Computed values

Compound	Space group	System	Functional	Remark	Energy relative to the I422 order [meV/atom]
ZnCdCu2F8	Cccm, orthorhombic	-	r²SCAN	doubtful: it includes the strain energy of another functional's geometry	-2.489
Ta4BC	P4/mcc, tetragonal	-	revPBE	doubtful: it includes the strain energy of another functional's geometry	-14.22
CsRbAg2F6	P4/mmm	P4/mmm order with 67% unlike pairs	MACE-MPA-0 (machine-learned potential)	-	-1.079